| crystal | case | theory | remark | result |
|---|---|---|---|---|
| the gas-phase reaction Ag(allyl) → Ag + allyl | - | ωB97M(2)//PBE0-D3(BJ) | not checked against measurements | bond strength as the dissociation enthalpy at T = 298 K 125.3 kJ mol⁻¹ |
| gas-phase reaction PI2 → PI + I | - | ωB97M(2)//PBE0-D3(BJ) | - | bond strength as the dissociation enthalpy at T = 298 K 194.0 kJ mol⁻¹ |
| gas-phase reaction Hf(allyl)(NMe2)3 → Hf(NMe2)3 + allyl | - | PBE0-D3(BJ) | not checked against measurements | bond strength as the dissociation enthalpy at T = 298 K 272.6 kJ mol⁻¹; entropy change of the reaction at 298 K and 1 bar 182 J/(mol K) |
| the gas-phase reaction InMe3(SMe2) → InMe3 + Me2S | - | ωB97M-V//PBE0-D3(BJ) | this method missed its lab check | bond strength as the dissociation enthalpy at T = 298 K 54.0 kJ mol⁻¹; ΔG_rxn at 298 K and 1 bar 10 kJ mol⁻¹; ΔG_rxn at 500 K and 1 bar -22 kJ mol⁻¹; ΔG_rxn at 700 K and 1 bar -52 kJ mol⁻¹ |
| gas-phase reaction Zr(MeCp)(OtBu)3 → Zr(MeCp)(OtBu)2 + OtBu | - | PBE0-D3(BJ) | not checked against measurements | bond strength as the dissociation enthalpy at T = 298 K 436.3 kJ mol⁻¹; entropy change of the reaction at 298 K and 1 bar 196 J/(mol K) |
| the gas-phase reaction Se(NHtBu)2 → Se(NHtBu) + NHtBu | - | ωB97M(2)//PBE0-D3(BJ) | not checked against measurements | bond strength as the dissociation enthalpy at T = 298 K 214.1 kJ mol⁻¹ |
| gas-phase reaction RuCpI(CO)2 → RuCp(CO)2 + I | - | r2SCAN-D4//PBE0-D3(BJ) | not checked against measurements | bond strength as the dissociation enthalpy at T = 298 K 232.3 kJ mol⁻¹ |
| gas-phase reaction BF3(NH3) → BF3 + NH3 | - | PBE0-D3(BJ) | this method missed its lab check | bond strength as the dissociation enthalpy at T = 298 K 88.7 kJ mol⁻¹; entropy change of the reaction at 298 K and 1 bar 146 J/(mol K) |
| gas-phase reaction ZnCl(OH) → ZnCl + OH | - | ωB97M(2)//PBE0-D3(BJ) | not checked against measurements | bond strength as the dissociation enthalpy at T = 298 K 409.9 kJ mol⁻¹ |
| gas-phase reaction BEt3 → BEt2 + Et | - | CCSD(T)//PBE0-D3(BJ) | not checked against measurements | bond strength as the dissociation enthalpy at T = 298 K 415.5 kJ mol⁻¹ |
| gas-phase reaction BMe2(NEt2) → BMe2 + NEt2 | - | CCSD(T)//PBE0-D3(BJ) | not checked against measurements | bond strength as the dissociation enthalpy at T = 298 K 518.7 kJ mol⁻¹ |
| the gas-phase reaction ZrCl4(NHMe2) → ZrCl4 + HNMe2 | - | PBE0-D3(BJ) | not checked against measurements | bond strength as the dissociation enthalpy at T = 298 K 102.1 kJ mol⁻¹; entropy change of the reaction at 298 K and 1 bar 160 J/(mol K) |
| gas-phase reaction ZnCl(SH) → ZnCl + SH | - | r2SCAN-D4//PBE0-D3(BJ) | not checked against measurements | bond strength as the dissociation enthalpy at T = 298 K 342.4 kJ mol⁻¹ |
| the gas-phase reaction MoF5(OH) → MoF5 + OH | - | ωB97M-V//PBE0-D3(BJ) | not checked against measurements | bond strength as the dissociation enthalpy at T = 298 K 262.0 kJ mol⁻¹; ΔG_rxn at 298 K and 1 bar 213 kJ mol⁻¹; ΔG_rxn at 500 K and 1 bar 181 kJ mol⁻¹; ΔG_rxn at 700 K and 1 bar 149 kJ mol⁻¹ |
| gas-phase reaction MoCpEt(CO)3 → MoCpEt(CO)2 + CO | - | ωB97M-V//PBE0-D3(BJ) | this method missed its lab check | bond strength as the dissociation enthalpy at T = 298 K 87.4 kJ mol⁻¹; ΔG_rxn at 298 K and 1 bar 42 kJ mol⁻¹; ΔG_rxn at 500 K and 1 bar 10 kJ mol⁻¹; ΔG_rxn at 700 K and 1 bar -22 kJ mol⁻¹ |
| the gas-phase reaction Ru(CO)4(thf) → Ru(CO)4 + THF | thf: tetrahydrofuran | PBE0-D3(BJ) | this method missed its lab check | bond strength as the dissociation enthalpy at T = 298 K 60.2 kJ mol⁻¹; entropy change of the reaction at 298 K and 1 bar 167 J/(mol K) |